{"compound": "BaAuSn", "space_group": "P-6m2", "method": "DFT-PBEsol", "remark": "doubtful: it relaxed to a cell whose proportions differ from the given one's by over 8%", "volume [Å^3/atom]": 29}
{"compound": "HfV3P2", "space_group": "I4mm", "method": "MACE-MPA-0 (machine-learned potential)", "volume [Å^3/atom]": 14}
{"compound": "NiRhAl2", "space_group": "I-4m2", "method": "HSEsol", "volume [Å^3/atom]": 13}
{"compound": "HfMoGaC", "space_group": "P-3m1", "method": "DFT-PBEsol", "volume [Å^3/atom]": 14}